Simulation summary

TASK run on an O vacancy near the interface of HfSiO4 on Si(001), 5.7 Å into the amorphous HfSiO4 from interface 2, the lower (001) face of Si against HfSiO4, at a site bonded to 2 Si (remark: one site in one model; one charge is only metastable; not converged with the cell's size; a lower structure may be missing; the same calculation in HSE06 missed its lab check) finished: defect level (+2/0) above E_V of silicon = -0.35 eV
HISS run on interstitial H near the Si(001)/Si₃N₄ interface, 2.1 Å from interface 1 into the Si, q = +1: bonded to 1 Si, q = -1: bonded to 1 Si (remark: one site in one model; one charge is only metastable; the same calculation in HSE06 missed its lab check) finished: defect level (0/-1) above E_V of silicon = 1.62 eV
DFT-r2SCAN run on regular Si-Si bond with added 2 H near the interface of SiO2 on Si(001) (model 2), 1.9 Å on the silicon side of interface no. 1 (remark: one site in one model; one charge is only metastable; the defect moves or rebonds away from this site; the same calculation in HSE06 missed its lab check) finished: defect level (+2/0) above E_V of silicon = -0.96 eV, defect level (+1/0) above E_V of silicon = -1.88 eV
HISS run on interstitial H near the Si(001)/HfO₂ interface, 0.6 Å into the Si from interface 1, the upper (001) face of Si against HfO2, bonded to 1 O at charge +1, bonded to 1 Hf + 1 Si at charge -1 (remark: one site in one model; one charge is only metastable; its depth differs with its charge; the same calculation in HSE06 missed its lab check) finished: defect level (+1/0) above E_V of silicon = 2.41 eV, defect level (+1/-1) above E_V of silicon = 1.58 eV
DFT-r2SCAN run on interstitial H near the Si(001)/Si₄O₅N₂ interface, within amorphous Si₄O₅N₂, 4.3 Å off interface 1, attached to 1 N in charge state q = +1, to 1 Si in charge state q = -1 (remark: one site in one model; one charge is only metastable; the same calculation in HSE06 missed its lab check) finished: defect level (+1/0) above E_V of silicon = 1.31 eV, defect level (0/-1) above E_V of silicon = -0.64 eV